DFT results

HSE06 hybrid DFT run on Ba2GeO4 (Ama2), on the lattice of Sr2GeO4 finished: computed band-gap energy = 5.66 eV
sX-LDA run on Cl3F (Cmc2_1) finished: computed band-gap energy = 3.94 eV
HSE06 hybrid DFT run on InGaAl2O6 (R-3), +1% uniaxial strain along [0001] finished: computed band-gap energy = 4.92 eV
r2SCAN meta-GGA run on MoPdNi4 (F-43m) finished: computed band-gap energy = 0.00 eV
DFT-LDA run on TiCoCuSn (F-43m) (remark: doubtful: the gap is so narrow that the bands may be crossed or inverted) finished: computed band-gap energy = 0.08 eV
HSE06 hybrid DFT run on MgCd3S2Te2 (Pm), fixed MgZn3S2Te2 cell finished: computed band-gap energy = 1.89 eV
HSE06 hybrid DFT run on Sr2Ag3 (Immm) (remark: doubtful: it relaxed to a cell whose proportions differ from the given one's by over 8%) finished: computed band-gap energy = 0.00 eV
DFT (PBEsol) run on Cs2TiTeO6 (Fm-3m) (remark: doubtful: two programs disagree under PBEsol) finished: computed band-gap energy = 0.60 eV
DFT (PBEsol) run on Ga4As3Sb (R3m) finished: computed band-gap energy = 0.00 eV; vs experiment: GaAs0.75Sb0.25 (alloy, F-43m): band gap 1.08 eV (film, 300 K, photoemission)
HSE06 hybrid DFT run on LuScS2O6ClF (Pm) finished: computed band-gap energy = 4.92 eV
evGW0@r2SCAN run on CsScCdBr6 (P312), on the lattice of CsScCdCl6 finished: computed band-gap energy = 6.33 eV
v2-sregTM run on HfZr3Br8 (R3m), fixed HfZr3Cl8 cell finished: computed band-gap energy = 0.48 eV